DFT results

| compound | system | theory | remark | E − E_bulk(rutile, P42/mnm) [meV per cation] |
|---|---|---|---|---|
| free-standing brookite TiO2(010) slab with 2 cation layers | Miller indices referred to a 9.2 × 5.4 × 5.1 Å cell, clean surface | PBEsol on r²SCAN+rVV10 geometries | not checked against measurements; the film left that phase as it relaxed, and what it became depends on the search; these methods wrongly put other TiO2 phases below rutile | 533.3 |